Relaxed structures from a DFT study of these cases:
- bis(ethylcyclopentadienyl)ruthenium adsorbed on a full inhibitor layer of pentanenitrile (bound by BuCN → C5H8N* + ½ H2; 2.8 per nm²) on bare TiN(100)
- bis(ethylcyclopentadienyl)ruthenium adsorbed on a full inhibitor layer of pentanenitrile (bound by BuCN → C5H8N* + ½ H2; 2.8 per nm²), less one molecule per cell, on bare TiN(100)
- the reaction [C5H8N]* + Ru(EtCp)2 → EtCp* + [C5H8N]Ru(EtCp)* (Ru(EtCp)2 = bis(ethylcyclopentadienyl)ruthenium) at a full inhibitor layer of pentanenitrile (bound by BuCN → C5H8N* + ½ H2; 2.8 per nm²), less one molecule per cell, on bare TiN(100)
- the reaction Ru(EtCp)2 → C14H17Ru* + H* (by C-H scission, on the surface's metal atoms; Ru(EtCp)2 = bis(ethylcyclopentadienyl)ruthenium) at a full inhibitor layer of pentanenitrile (bound by BuCN → C5H8N* + ½ H2; 2.8 per nm²), less one molecule per cell, on bare TiN(100)

They can include metastable forms and reference structures, such as a clean host or a free molecule. Learned potentials proposed many of the starting structures, and made any amorphous part.

A slab (C39H58N85RuTi80), relaxed in r2SCAN+rVV10 with the first 80 atoms held:
263
Lattice="13.3585 0 0 0 13.3585 0 0 0 30" pbc="T T F"
N 0 0 6
N 6.679 0 6
Ti 4.676 0.668 6
Ti 11.355 0.668 6
N 2.672 1.336 6
N 9.351 1.336 6
Ti 0.668 2.004 6
Ti 7.347 2.004 6
N 5.343 2.672 6
N 12.023 2.672 6
Ti 3.34 3.34 6
Ti 10.019 3.34 6
N 1.336 4.008 6
N 8.015 4.008 6
Ti 6.011 4.676 6
Ti 12.691 4.676 6
N 4.008 5.343 6
N 10.687 5.343 6
Ti 2.004 6.011 6
Ti 8.683 6.011 6
N 0 6.679 6
N 6.679 6.679 6
Ti 4.676 7.347 6
Ti 11.355 7.347 6
N 2.672 8.015 6
N 9.351 8.015 6
Ti 0.668 8.683 6
Ti 7.347 8.683 6
N 5.343 9.351 6
N 12.023 9.351 6
Ti 3.34 10.019 6
Ti 10.019 10.019 6
N 1.336 10.687 6
N 8.015 10.687 6
Ti 6.011 11.355 6
Ti 12.691 11.355 6
N 4.008 12.023 6
N 10.687 12.023 6
Ti 2.004 12.691 6
Ti 8.683 12.691 6
Ti 0 0 8.112
Ti 6.679 0 8.112
N 4.676 0.668 8.112
N 11.355 0.668 8.112
Ti 2.672 1.336 8.112
Ti 9.351 1.336 8.112
N 0.668 2.004 8.112
N 7.347 2.004 8.112
Ti 5.343 2.672 8.112
Ti 12.023 2.672 8.112
N 3.34 3.34 8.112
N 10.019 3.34 8.112
Ti 1.336 4.008 8.112
Ti 8.015 4.008 8.112
N 6.011 4.676 8.112
N 12.691 4.676 8.112
Ti 4.008 5.343 8.112
Ti 10.687 5.343 8.112
N 2.004 6.011 8.112
N 8.683 6.011 8.112
Ti 0 6.679 8.112
Ti 6.679 6.679 8.112
N 4.676 7.347 8.112
N 11.355 7.347 8.112
Ti 2.672 8.015 8.112
Ti 9.351 8.015 8.112
N 0.668 8.683 8.112
N 7.347 8.683 8.112
Ti 5.343 9.351 8.112
Ti 12.023 9.351 8.112
N 3.34 10.019 8.112
N 10.019 10.019 8.112
Ti 1.336 10.687 8.112
Ti 8.015 10.687 8.112
N 6.011 11.355 8.112
N 12.691 11.355 8.112
Ti 4.008 12.023 8.112
Ti 10.687 12.023 8.112
N 2.004 12.691 8.112
N 8.683 12.691 8.112
Ti 11.331 0.649 10.224
Ti 4.669 0.695 10.232
N 9.347 1.331 10.246
Ti 0.694 2.028 10.222
Ti 7.352 1.986 10.232
N 5.341 2.671 10.24
N 12.022 2.666 10.234
Ti 3.319 3.323 10.237
Ti 10.005 3.324 10.221
N 1.338 4.008 10.244
N 8.011 4.005 10.235
Ti 6.001 4.649 10.219
Ti 12.71 4.672 10.218
N 4.008 5.343 10.242
N 10.691 5.346 10.24
Ti 1.997 5.985 10.23
Ti 8.682 6.018 10.223
N 0.004 6.683 10.236
N 6.681 6.68 10.236
Ti 4.691 7.369 10.227
Ti 11.368 7.369 10.231
N 2.672 8.007 10.241
N 9.354 8.024 10.244
Ti 0.667 8.704 10.224
Ti 7.344 8.707 10.222
Ti 3.34 10.016 10.228
Ti 10.022 10.044 10.247
N 1.339 10.688 10.25
Ti 6.028 11.349 10.237
Ti 12.687 11.326 10.242
N 4.011 12.027 10.246
Ti 1.999 12.685 10.236
N 13.354 13.357 10.245
N 2.668 1.328 10.255
N 5.344 9.358 10.251
N 12.02 9.351 10.26
N 8.022 10.692 10.252
N 10.686 12.022 10.266
Ti 8.678 12.694 10.251
N 6.673 13.356 10.261
Ti 12.012 2.682 12.211
Ti 8.02 4.017 12.226
Ti 4.012 5.349 12.231
Ti 10.684 5.35 12.226
Ti 0.002 6.668 12.236
Ti 6.683 6.68 12.23
Ti 2.688 8.01 12.237
Ti 9.361 8.011 12.244
Ti 4.001 12.021 12.234
Ti 0 13.353 12.226
N 4.644 0.666 12.309
N 11.377 0.688 12.311
N 0.635 2 12.309
N 7.358 2.021 12.317
Ti 5.335 2.692 12.344
N 3.345 3.354 12.348
N 6.018 4.686 12.334
N 0.687 8.651 12.29
N 7.361 8.661 12.303
N 3.347 10.015 12.342
N 6.002 11.371 12.317
N 12.696 11.369 12.346
N 8.659 12.69 12.336
Ti 2.667 1.315 12.381
Ti 9.35 1.35 12.371
N 10.022 3.352 12.362
Ti 1.34 4.02 12.423
N 12.678 4.675 12.358
N 2.014 6.014 12.366
N 8.685 6.012 12.387
N 4.679 7.336 12.38
N 11.356 7.332 12.375
Ti 5.33 9.341 12.365
Ti 12.012 9.335 12.379
N 10.024 10.012 12.359
Ti 1.352 10.675 12.373
Ti 8.019 10.689 12.376
Ti 10.698 12.014 12.39
N 1.998 12.68 12.375
Ti 6.661 13.351 12.364
N 2.406 1.545 14.517
H 0.605 6.548 14.491
N 6.343 0.214 14.578
N 12.303 9.363 14.568
N 5.551 9.489 14.55
N 10.589 12.301 14.562
C 9.413 1.203 14.725
C 5.952 1.322 14.713
C 5.527 2.635 14.711
C 1.278 3.809 14.681
H 7.293 3.895 14.652
H 5 5.182 14.66
C 0.023 9.812 14.742
C 6.618 9.967 14.723
C 1.328 10.269 14.744
C 7.914 10.433 14.734
C 10.088 13.355 14.743
H 13.097 1.675 14.762
H 0.204 3.608 14.823
H 7.289 6.28 14.78
H 2.205 8.289 14.758
H 8.822 8.475 14.783
H 8.355 1.006 14.901
H 3.361 9.606 14.917
C 1.89 2.533 15.03
H 4.474 2.738 14.967
H 9.943 9.817 15.028
H 13.219 12.407 15.016
H 9.424 3.31 15.058
H 8.01 11.458 15.092
H 12.107 4.957 15.22
C 2.374 9.274 15.231
H 1.459 11.264 15.172
C 6.425 3.712 15.308
H 2.596 5.395 15.344
C 8.947 9.455 15.282
H 10.967 2.564 15.387
C 9.888 2.42 15.499
C 5.677 5.026 15.51
C 0.578 6.117 15.505
C 1.607 4.99 15.591
C 6.602 6.225 15.639
C 13.102 1.141 15.701
H 6.051 7.164 15.693
H 11.858 6.61 15.787
C 13.176 13.097 15.847
C 12.511 5.739 15.87
H 0.898 6.936 16.152
H 6.862 3.403 16.266
H 5.032 4.947 16.392
Ru 1.711 1.001 16.487
H 7.238 6.147 16.525
H 3.776 12.265 16.464
H 1.661 4.667 16.643
H 4.562 1.472 16.675
H 3.28 7.098 16.74
C 2.387 9.076 16.748
H 9.705 7.23 16.783
C 8.855 9.223 16.789
H 11.564 10.953 16.805
H 12.46 5.376 16.9
H 4.439 8.419 16.887
C 12.92 1.661 17.015
C 9.522 2.358 16.982
H 10.888 8.514 17.022
H 7.839 8.903 17.048
H 8.466 2.077 17.066
H 1.392 8.768 17.092
C 3.336 13.012 17.109
C 3.772 1.009 17.241
H 12.78 2.709 17.241
H 9.2 4.487 17.242
C 3.448 8.079 17.195
H 2.582 10.048 17.214
C 12.594 12.749 17.153
C 9.871 8.197 17.269
H 9.016 10.181 17.297
H 10.088 1.547 17.451
H 13.147 10.723 17.476
C 12.253 11.358 17.556
C 9.766 3.673 17.707
H 10.82 3.954 17.672
C 12.442 0.552 17.848
H 3.525 3.685 17.886
C 2.277 12.818 18.052
C 2.96 1.671 18.203
H 1.71 11.911 18.198
H 3.448 7.95 18.279
H 9.812 8.039 18.348
H 1.09 3.689 18.629
C 2.038 0.685 18.702
C 3.16 3.064 18.711
H 9.47 3.617 18.756
H 12.108 0.653 18.871
C 11.647 11.24 18.945
H 10.732 11.832 19.021
H 11.393 10.203 19.171
C 1.922 3.692 19.335
H 1.262 0.86 19.429
H 3.968 3.043 19.453
H 2.118 4.724 19.629
H 12.337 11.594 19.716
H 1.607 3.148 20.227

A slab (C34H50N84RuTi80), relaxed in r2SCAN+rVV10 with the first 80 atoms held:
249
Lattice="13.3585 0 0 0 13.3585 0 0 0 27.5" pbc="T T F"
N 0 0 6
N 6.679 0 6
Ti 4.676 0.668 6
Ti 11.355 0.668 6
N 2.672 1.336 6
N 9.351 1.336 6
Ti 0.668 2.004 6
Ti 7.347 2.004 6
N 5.343 2.672 6
N 12.023 2.672 6
Ti 3.34 3.34 6
Ti 10.019 3.34 6
N 1.336 4.008 6
N 8.015 4.008 6
Ti 6.011 4.676 6
Ti 12.691 4.676 6
N 4.008 5.343 6
N 10.687 5.343 6
Ti 2.004 6.011 6
Ti 8.683 6.011 6
N 0 6.679 6
N 6.679 6.679 6
Ti 4.676 7.347 6
Ti 11.355 7.347 6
N 2.672 8.015 6
N 9.351 8.015 6
Ti 0.668 8.683 6
Ti 7.347 8.683 6
N 5.343 9.351 6
N 12.023 9.351 6
Ti 3.34 10.019 6
Ti 10.019 10.019 6
N 1.336 10.687 6
N 8.015 10.687 6
Ti 6.011 11.355 6
Ti 12.691 11.355 6
N 4.008 12.023 6
N 10.687 12.023 6
Ti 2.004 12.691 6
Ti 8.683 12.691 6
Ti 0 0 8.112
Ti 6.679 0 8.112
N 4.676 0.668 8.112
N 11.355 0.668 8.112
Ti 2.672 1.336 8.112
Ti 9.351 1.336 8.112
N 0.668 2.004 8.112
N 7.347 2.004 8.112
Ti 5.343 2.672 8.112
Ti 12.023 2.672 8.112
N 3.34 3.34 8.112
N 10.019 3.34 8.112
Ti 1.336 4.008 8.112
Ti 8.015 4.008 8.112
N 6.011 4.676 8.112
N 12.691 4.676 8.112
Ti 4.008 5.343 8.112
Ti 10.687 5.343 8.112
N 2.004 6.011 8.112
N 8.683 6.011 8.112
Ti 0 6.679 8.112
Ti 6.679 6.679 8.112
N 4.676 7.347 8.112
N 11.355 7.347 8.112
Ti 2.672 8.015 8.112
Ti 9.351 8.015 8.112
N 0.668 8.683 8.112
N 7.347 8.683 8.112
Ti 5.343 9.351 8.112
Ti 12.023 9.351 8.112
N 3.34 10.019 8.112
N 10.019 10.019 8.112
Ti 1.336 10.687 8.112
Ti 8.015 10.687 8.112
N 6.011 11.355 8.112
N 12.691 11.355 8.112
Ti 4.008 12.023 8.112
Ti 10.687 12.023 8.112
N 2.004 12.691 8.112
N 8.683 12.691 8.112
N 0 -0.001 10.241
Ti 11.352 0.669 10.219
N 9.346 1.329 10.242
Ti 0.687 2.03 10.229
Ti 7.338 1.992 10.229
N 5.34 2.669 10.25
N 12.022 2.669 10.236
Ti 3.329 3.321 10.241
Ti 10.012 3.335 10.215
N 1.338 4.008 10.246
N 8.012 4.008 10.23
Ti 5.999 4.648 10.222
Ti 12.702 4.661 10.231
N 4.007 5.343 10.242
N 10.691 5.349 10.238
Ti 1.995 5.986 10.229
Ti 8.681 6.022 10.222
N 0.003 6.68 10.24
N 6.68 6.681 10.236
Ti 4.692 7.368 10.22
Ti 11.371 7.368 10.224
N 2.671 8.01 10.243
N 9.352 8.019 10.242
Ti 0.666 8.706 10.225
Ti 7.342 8.716 10.223
Ti 3.339 10.026 10.234
Ti 10.02 10.019 10.24
N 1.344 10.692 10.242
Ti 12.704 11.32 10.228
Ti 6.022 11.35 10.249
N 10.686 12.021 10.248
Ti 2.006 12.692 10.236
Ti 8.654 12.682 10.243
Ti 4.681 0.687 10.253
N 2.673 1.331 10.263
N 12.021 9.35 10.258
N 5.34 9.359 10.253
N 8.019 10.69 10.251
N 4.012 12.029 10.256
N 6.672 13.356 10.263
Ti 13.351 0.007 12.223
Ti 11.998 2.666 12.242
Ti 8.017 4.025 12.219
Ti 4.01 5.35 12.228
Ti 10.686 5.352 12.222
Ti 0.003 6.673 12.236
Ti 6.685 6.681 12.223
Ti 2.677 8.01 12.228
Ti 9.361 8.011 12.239
Ti 10.685 12.024 12.237
N 4.657 0.666 12.343
N 11.357 0.659 12.347
Ti 9.364 1.336 12.256
N 0.634 1.997 12.317
N 7.372 2.025 12.308
N 3.352 3.358 12.339
N 10.011 3.355 12.339
N 6.016 4.687 12.344
N 0.692 8.66 12.311
N 7.363 8.657 12.303
N 6.004 11.367 12.333
N 12.68 11.378 12.327
Ti 4.001 12.023 12.263
Ti 2.673 1.327 12.375
Ti 5.342 2.682 12.371
Ti 1.316 4.017 12.368
N 12.671 4.677 12.378
N 2.009 6.017 12.364
N 8.683 6.015 12.389
N 4.675 7.332 12.367
N 11.356 7.335 12.37
Ti 5.322 9.33 12.364
Ti 12.022 9.326 12.368
N 3.336 10.012 12.359
N 10.026 10.017 12.362
Ti 1.346 10.695 12.362
Ti 8.016 10.685 12.382
N 1.996 12.695 12.357
N 8.694 12.692 12.382
Ti 6.691 13.349 12.373
N 6.589 0.22 14.578
N 2.477 1.558 14.589
H 7.388 3.902 14.567
H 0.703 6.512 14.606
N 12.343 9.336 14.584
N 5.541 9.366 14.554
H 3.977 11.395 14.6
C 6.14 1.301 14.74
H 8.949 2.288 14.72
H 11.458 3.314 14.72
C 6.594 9.875 14.72
C 13.333 9.964 14.73
C 7.864 10.423 14.736
C 1.103 10.767 14.71
C 1.959 2.607 14.753
C 5.655 2.594 14.763
C 1.321 3.835 14.761
H 5.195 5.211 14.776
H 8.954 8.561 14.804
H 0.795 11.813 14.814
H 0.261 3.708 14.982
H 2.87 5.323 15.019
H 7.457 6.298 14.997
C 9.846 1.782 15.052
C 11.179 2.323 15.061
H 9.934 9.977 15.097
H 7.856 11.457 15.086
H 4.638 2.647 15.151
C 6.59 3.674 15.299
H 2.767 9.502 15.319
C 8.959 9.54 15.318
H 2.876 12.538 15.381
C 1.946 5.007 15.516
C 3.362 11.566 15.499
C 5.859 4.97 15.615
C 1.002 6.203 15.618
C 2.31 10.46 15.589
C 9.898 0.489 15.661
C 12.042 1.353 15.667
H 13.106 1.459 15.816
H 9.053 13.189 15.796
C 6.8 6.139 15.862
H 11.881 11.561 15.888
C 11.25 0.218 16.045
H 1.553 7.055 16.027
H 6.254 7.065 16.04
H 12.501 5.147 16.053
H 7.131 3.335 16.191
H 2.233 4.713 16.536
H 5.208 4.811 16.481
C 13.114 5.958 16.456
H 12.493 6.854 16.491
H 1.999 10.374 16.64
H 5.091 12.331 16.553
H 7.454 5.953 16.72
C 4.293 11.602 16.702
C 11.728 12.308 16.675
H 9.921 7.398 16.802
C 8.843 9.274 16.818
H 4.755 10.627 16.87
H 0.481 12.802 16.877
H 7.863 8.834 17.033
Ru 10.536 2.005 17.105
H 10.935 8.801 17.114
H 7.304 0.951 17.247
C 9.955 8.363 17.318
H 8.869 10.233 17.348
H 10.924 11.911 17.304
H 0.025 5.686 17.481
C 13.006 12.455 17.491
H 3.738 11.878 17.603
H 10.781 4.811 17.916
H 13.297 11.497 17.924
H 8.324 3.725 17.979
C 7.002 1.127 18.281
H 6.546 2.118 18.336
C 9.228 3.253 18.332
C 10.532 3.833 18.298
H 12.866 13.174 18.301
H 9.876 8.173 18.39
H 6.232 0.398 18.536
C 9.318 1.949 18.919
C 11.444 2.893 18.867
H 12.507 3.033 18.991
C 8.194 1.009 19.222
H 8.584 13.346 19.202
C 10.696 1.737 19.251
H 11.09 0.849 19.723
H 7.864 1.187 20.254

A slab (C34H50N84RuTi80), relaxed in r2SCAN+rVV10 with the first 80 atoms held:
249
Lattice="13.3585 0 0 0 13.3585 0 0 0 27.5" pbc="T T F"
N 0 0 6
N 6.679 0 6
Ti 4.676 0.668 6
Ti 11.355 0.668 6
N 2.672 1.336 6
N 9.351 1.336 6
Ti 0.668 2.004 6
Ti 7.347 2.004 6
N 5.343 2.672 6
N 12.023 2.672 6
Ti 3.34 3.34 6
Ti 10.019 3.34 6
N 1.336 4.008 6
N 8.015 4.008 6
Ti 6.011 4.676 6
Ti 12.691 4.676 6
N 4.008 5.343 6
N 10.687 5.343 6
Ti 2.004 6.011 6
Ti 8.683 6.011 6
N 0 6.679 6
N 6.679 6.679 6
Ti 4.676 7.347 6
Ti 11.355 7.347 6
N 2.672 8.015 6
N 9.351 8.015 6
Ti 0.668 8.683 6
Ti 7.347 8.683 6
N 5.343 9.351 6
N 12.023 9.351 6
Ti 3.34 10.019 6
Ti 10.019 10.019 6
N 1.336 10.687 6
N 8.015 10.687 6
Ti 6.011 11.355 6
Ti 12.691 11.355 6
N 4.008 12.023 6
N 10.687 12.023 6
Ti 2.004 12.691 6
Ti 8.683 12.691 6
Ti 0 0 8.112
Ti 6.679 0 8.112
N 4.676 0.668 8.112
N 11.355 0.668 8.112
Ti 2.672 1.336 8.112
Ti 9.351 1.336 8.112
N 0.668 2.004 8.112
N 7.347 2.004 8.112
Ti 5.343 2.672 8.112
Ti 12.023 2.672 8.112
N 3.34 3.34 8.112
N 10.019 3.34 8.112
Ti 1.336 4.008 8.112
Ti 8.015 4.008 8.112
N 6.011 4.676 8.112
N 12.691 4.676 8.112
Ti 4.008 5.343 8.112
Ti 10.687 5.343 8.112
N 2.004 6.011 8.112
N 8.683 6.011 8.112
Ti 0 6.679 8.112
Ti 6.679 6.679 8.112
N 4.676 7.347 8.112
N 11.355 7.347 8.112
Ti 2.672 8.015 8.112
Ti 9.351 8.015 8.112
N 0.668 8.683 8.112
N 7.347 8.683 8.112
Ti 5.343 9.351 8.112
Ti 12.023 9.351 8.112
N 3.34 10.019 8.112
N 10.019 10.019 8.112
Ti 1.336 10.687 8.112
Ti 8.015 10.687 8.112
N 6.011 11.355 8.112
N 12.691 11.355 8.112
Ti 4.008 12.023 8.112
Ti 10.687 12.023 8.112
N 2.004 12.691 8.112
N 8.683 12.691 8.112
Ti 4.682 0.692 10.245
Ti 11.352 0.667 10.22
N 9.346 1.329 10.242
Ti 0.688 2.025 10.226
Ti 7.338 1.991 10.229
N 5.34 2.671 10.249
N 12.023 2.669 10.238
Ti 3.328 3.321 10.241
Ti 10.012 3.334 10.212
N 1.338 4.008 10.246
N 8.011 4.008 10.228
Ti 5.996 4.649 10.22
Ti 12.702 4.662 10.228
N 4.006 5.343 10.243
N 10.69 5.349 10.236
Ti 1.997 5.988 10.233
Ti 8.68 6.023 10.22
N 0.003 6.679 10.241
N 6.678 6.681 10.237
Ti 4.688 7.369 10.224
Ti 11.369 7.369 10.225
N 2.67 8.009 10.243
N 9.351 8.02 10.241
Ti 0.667 8.704 10.223
Ti 7.342 8.714 10.222
Ti 3.337 10.021 10.231
Ti 10.017 10.021 10.237
N 1.343 10.689 10.246
Ti 12.705 11.32 10.231
Ti 6.027 11.35 10.241
N 10.687 12.021 10.248
Ti 2.001 12.69 10.235
Ti 8.657 12.685 10.244
N -0.001 13.356 10.244
N 2.673 1.328 10.262
N 5.34 9.359 10.252
N 12.02 9.35 10.254
N 8.02 10.69 10.25
N 4.012 12.029 10.252
N 6.673 13.356 10.262
Ti 13.355 0.004 12.228
Ti 12 2.668 12.241
Ti 8.016 4.025 12.214
Ti 4.008 5.349 12.231
Ti 10.685 5.351 12.219
Ti 0.004 6.671 12.238
Ti 6.68 6.683 12.226
Ti 2.681 8.012 12.236
Ti 9.358 8.01 12.241
Ti 4.007 12.025 12.242
Ti 10.687 12.026 12.238
N 4.657 0.665 12.338
Ti 9.364 1.336 12.262
N 0.635 1.994 12.313
N 7.37 2.026 12.31
N 3.351 3.354 12.341
N 10.013 3.358 12.324
N 6.015 4.687 12.339
N 0.686 8.655 12.299
N 7.36 8.66 12.302
N 3.342 10.017 12.348
N 6.006 11.372 12.326
N 12.684 11.374 12.344
N 11.358 0.665 12.352
Ti 2.675 1.322 12.376
Ti 5.34 2.682 12.37
Ti 1.316 4.008 12.367
N 12.671 4.674 12.37
N 2.005 6.015 12.372
N 8.681 6.013 12.388
N 4.676 7.336 12.375
N 11.353 7.333 12.368
Ti 5.324 9.339 12.365
Ti 12.011 9.329 12.363
N 10.026 10.017 12.356
Ti 1.341 10.687 12.37
Ti 8.023 10.687 12.377
N 1.998 12.685 12.37
N 8.693 12.692 12.381
Ti 6.69 13.349 12.376
N 6.571 0.23 14.587
N 2.474 1.524 14.595
H 7.28 3.988 14.596
N 12.287 9.319 14.571
N 5.541 9.444 14.557
H 8.837 2.606 14.74
C 1.29 3.786 14.747
H 5.022 5.178 14.734
H 0.231 6.193 14.723
H 8.831 8.443 14.729
C 13.334 9.842 14.73
C 6.609 9.918 14.726
C 1.225 10.433 14.735
C 7.907 10.39 14.739
C 6.126 1.313 14.75
C 1.946 2.569 14.751
C 5.612 2.596 14.763
H 2.387 8.616 14.826
H 0.223 3.639 14.925
C 9.721 2.048 15.002
H 2.691 5.426 14.956
H 7.225 6.381 14.98
H 9.943 9.764 15.033
H 4.584 2.614 15.127
H 11.319 3.624 15.069
H 3.311 10.07 15.087
H 7.978 11.404 15.135
H 1.204 11.466 15.092
H 11.986 11.85 15.122
C 11.04 2.586 15.193
C 9.768 0.649 15.308
C 6.482 3.723 15.313
C 8.941 9.403 15.268
C 2.356 9.602 15.325
H 8.924 13.335 15.26
C 1.844 4.994 15.5
C 11.889 1.513 15.625
C 5.68 4.985 15.591
C 11.103 0.317 15.704
C 0.762 6.057 15.679
C 6.556 6.203 15.834
H 12.94 1.594 15.863
H 1.222 7.02 15.908
H 5.965 7.108 15.984
C 11.586 12.304 16.037
H 7.015 3.425 16.225
H 10.727 11.686 16.32
H 5.017 4.813 16.445
H 2.223 4.715 16.493
H 12.644 4.737 16.601
H 7.201 6.063 16.706
H 9.761 7.142 16.66
C 13.104 5.716 16.761
H 12.306 6.459 16.797
C 8.842 9.101 16.761
C 2.262 9.373 16.831
H 3.37 7.507 16.863
H 0.174 12.828 16.857
H 10.894 8.454 16.97
H 7.834 8.737 16.993
Ru 10.281 1.806 17.074
H 1.289 8.928 17.076
H 4.363 8.937 17.113
C 12.644 12.255 17.131
C 9.891 8.087 17.197
C 3.394 8.491 17.344
H 8.964 10.036 17.319
H 2.287 10.345 17.335
H 12.959 11.227 17.316
H 8.098 12.602 17.311
H 6.891 1.461 17.58
H 0.229 5.69 17.741
H 6.464 12.432 17.948
H 8.345 3.749 18.055
H 12.25 12.675 18.058
C 7.458 12.826 18.165
H 9.834 7.874 18.267
C 7.403 0.969 18.413
C 9.044 3 18.4
H 3.331 8.338 18.423
C 8.744 1.611 18.599
C 10.417 3.225 18.721
H 10.94 4.167 18.65
H 7.85 12.293 19.033
C 9.952 0.985 19.054
C 10.981 1.975 19.124
H 6.794 1.169 19.303
H 10.068 13.296 19.289
H 12.007 1.807 19.416
